First-principles data

Formula  Symmetry  Method  Result
triclinic Al2CrS4  P-1, No. 2  r²SCAN  aluminum 3p occupation number per atom 1.7; chromium 3d occupation number per atom 4.8; occupied Cr 3d band center relative to the valence band maximum -2.04 eV; sulfur 3p occupation number per atom 4.7; occupied S 3p band center relative to the valence band maximum -3.98 eV
monoclinic NdSm3S6  P21/m, No. 11  r²SCAN+rVV10  electron effective mass along the b axis 0.44 m_e; conduction-band effective mass at 2° from the normal to the (001) plane 0.92 m_e; effective electron mass at 2° to the a direction 1.9 m_e
cubic MgPdPtAl  F-43m, No. 216  r²SCAN  ratio of absorption cross-section to particle volume for a small sphere suspended in water at wavelengths of 400 to 700 nm 34 μm²/μm³; ratio of absorption cross-section to particle volume for a small sphere suspended in water at wavelengths of 700 to 1350 nm 1.9 μm²/μm³
tetragonal TiTaO4  I41md, No. 109  r²SCAN+U  effective mass of conduction electrons within the a–b plane 1.2 m_e; electron effective mass along [001] 2.0 m_e
CaMg2Sb2  P-3m1  r²SCAN+rVV10  electric field gradient (EFG) Vzz at calcium nuclei 0.015 ×10²¹ V/m²; η of the EFG at Ca 0.00; Ca NQCC (absolute value) 0.015 MHz; frequency of the uppermost Ca NQR line 0.003 MHz; electric field gradient (EFG) Vzz at magnesium nuclei 0.074 ×10²¹ V/m²; η of the EFG at Mg 0.00
triclinic C18H12Cl2MnN6  P-1, No. 2  r²SCAN+rVV10  mean atomic volume 11 Å³/atom
tetragonal TaPd4Zn5  P4/mmm, No. 123  r²SCAN  electric field gradient (EFG) Vzz at tantalum nuclei 20.4 ×10²¹ V/m²; η of the EFG at Ta 0.00; Ta NQCC (absolute value) 1563 MHz; frequency of the uppermost Ta NQR line 335 MHz
RbNaPaS3  P21/m  r²SCAN+rVV10  occupied S 3p band center relative to the valence band maximum -3.30 eV